Computed values

TaMo3BeB3 (space group #38)
functional: r2SCAN
real dielectric function ε_1(633 nm): 1.9
optical dielectric constant (imaginary part, 633 nm): 19

La2Ni4InSi3 (space group #115)
functional: r2SCAN
real dielectric function ε_1(633 nm): -1.2
optical dielectric constant (imaginary part, 633 nm): 14